DFT results

r²SCAN+rVV10 predicts that a (110)-oriented surface of Cr1 W3 (space group Fm-3m, #225) (d_slab = 4.4 Å) has a work function of 4.71 eV.
DFT-r2SCAN predicts that Mg substituting for Ca (Mg_Ca) (next to 8 Au, 4 Bi and 2 Ca) in Au3 Bi1 Ca2 (space group P6/mmm, #191) (doped with 25% magnesium) has a lattice constant c of 3.514 Å.
DFT-r2SCAN gives a sheet of Cu2Sb2Se5 (space group C2/m) (1 layer) a density of states within about 0.2 eV of the Fermi level of 0.526 states/eV per atom.
rVV10 gives Cr substituting for W (Cr_W) (site 1 of 2) in S8 Sn1 V1 W2 (space group Cm, #8) (on 1 of 4 sublattice sites) (remark: doubtful) a lattice constant a of 24.78 Å, a lattice constant b of 3.301 Å, a lattice constant c of 5.985 Å, a mean distance from the doped site to its 6 nearest neighbours of 2.418 Å and a change in volume per atom of -0.384 %.